Computed values

TiRh2, (010) thin film, approx. thickness 12 Å, Hf instead of the outermost Ti
functional: PBEsol
mean nearest-neighbour distance: 2.624 Å
thickness excluding van der Waals radii: 9.929 Å
substituent–host nearest-neighbor distance in the film: 2.665 Å

Ba4PtAg2 (C2/m), (110) surface, 9.0 Å film
functional: r2SCAN
mean nearest-neighbour distance: 2.977 Å
vertical distance between the film's topmost and bottommost nuclei: 7.985 Å
shortest nearest-neighbor distance: 2.813 Å

Ni2CuIn2 (P3m1, No. 156), (11-20) surface, 6.3 Å thick
functional: r2SCAN
mean nearest-neighbour distance: 2.493 Å
vertical distance between the film's topmost and bottommost nuclei: 4.556 Å
shortest nearest-neighbor distance: 2.445 Å

InGa4N2As3 (R3m, No. 160), (11-20) surface, 3.7 Å thick
functional: r2SCAN
mean nearest-neighbour distance: 2.155 Å
vertical distance between the film's topmost and bottommost nuclei: 3.165 Å
shortest nearest-neighbor distance: 1.857 Å

Co5Ni2 (C2/m, No. 12), (001) surface, 16.2 Å thick
functional: r2SCAN
mean nearest-neighbour distance: 2.408 Å
vertical distance between the film's topmost and bottommost nuclei: 15.24 Å
shortest nearest-neighbor distance: 2.304 Å

Cu3Al2 (R-3m, No. 166), (10-11) surface, 9.3 Å thick
functional: r2SCAN
mean nearest-neighbour distance: 2.486 Å
vertical distance between the film's topmost and bottommost nuclei: 8.297 Å
shortest nearest-neighbor distance: 2.441 Å

In2SnMoO8 (Cmmm, No. 65), (100) surface, 10.0 Å thick
functional: r2SCAN
mean nearest-neighbour distance: 1.951 Å
vertical distance between the film's topmost and bottommost nuclei: 9.555 Å
shortest nearest-neighbor distance: 1.781 Å

Zr6AlN (R-3, No. 148), (11-20) surface, 4.2 Å thick
functional: r2SCAN
mean nearest-neighbour distance: 2.286 Å
vertical distance between the film's topmost and bottommost nuclei: 3.146 Å
shortest nearest-neighbor distance: 2.103 Å

BaMgAsF (P4/nmm, No. 129), (100) surface, 13.1 Å thick
functional: HSE06
mean nearest-neighbour distance: 2.597 Å
vertical distance between the film's topmost and bottommost nuclei: 10.96 Å
shortest nearest-neighbor distance: 2.497 Å

Li2PtF6 (P42/mnm, No. 136), (100) surface, 4.6 Å thick
functional: PBEsol
mean nearest-neighbour distance: 1.867 Å
vertical distance between the film's topmost and bottommost nuclei: 4.269 Å
shortest nearest-neighbor distance: 1.749 Å

YCoAl2 (Cmcm, No. 63), (001) surface, 3.5 Å thick
functional: r2SCAN
mean nearest-neighbour distance: 2.449 Å
vertical distance between the film's topmost and bottommost nuclei: 2.507 Å
shortest nearest-neighbor distance: 2.398 Å

Sc3IrRh2Sn3 (P-62m, No. 189), (10-10) surface, 6.4 Å thick
functional: r2SCAN
mean nearest-neighbour distance: 2.700 Å
vertical distance between the film's topmost and bottommost nuclei: 4.731 Å
shortest nearest-neighbor distance: 2.626 Å

ScSnO2 (R-3m, No. 166), (11-20) surface, 4.8 Å thick
functional: r2SCAN
mean nearest-neighbour distance: 2.085 Å
vertical distance between the film's topmost and bottommost nuclei: 3.483 Å
shortest nearest-neighbor distance: 1.997 Å

Y2Zr2N3 (C2/m, No. 12), (001) surface, 11.1 Å thick
functional: r2SCAN
mean nearest-neighbour distance: 2.226 Å
vertical distance between the film's topmost and bottommost nuclei: 9.222 Å
shortest nearest-neighbor distance: 2.070 Å

Ga3Bi (P63/mmc, No. 194), (0001) surface, 6.9 Å thick
functional: PBEsol
mean nearest-neighbour distance: 2.957 Å
vertical distance between the film's topmost and bottommost nuclei: 4.706 Å
shortest nearest-neighbor distance: 2.925 Å

HfTiCu (P4/mmm, No. 123), (110) surface, 8.6 Å thick
functional: r2SCAN
mean nearest-neighbour distance: 2.614 Å
vertical distance between the film's topmost and bottommost nuclei: 6.603 Å
shortest nearest-neighbor distance: 2.553 Å